Calculations on Ruddlesden-Popper Sr4Zr3O10 ((001) film at +2% biaxial strain, space group P21/c) with r²SCAN+rVV10 (remark: not checked against measurements; the Ruddlesden-Popper cell can't hold tilts that may lower it) yield an average bond length d$_{av}$ of Sr of 2.656 Å, a length of the shortest bond to any strontium atom of 2.412 Å, an ECoN(Sr) of 7, a largest strontium shift from the ideal position of 0.18 Å, an average bond length d$_{av}$ of Zr of 2.110 Å and a length of the shortest bond to any zirconium atom of 2.062 Å. With r²SCAN+rVV10, we obtain for a perovskite cell of 8 SrZrO$_3$ units with 1 of its strontium atoms replaced by zinc (stress-free cell, symmetry Pm) (remark: not checked against measurements) an average bond length d$_{av}$ of Sr of 2.642 Å, a length of the shortest bond to any strontium atom of 2.463 Å, an ECoN(Sr) of 7.6, a largest strontium shift from the ideal position of 0.26 Å, an average bond length d$_{av}$ of Zn of 2.032 Å and a length of the shortest bond to any zinc atom of 1.975 Å.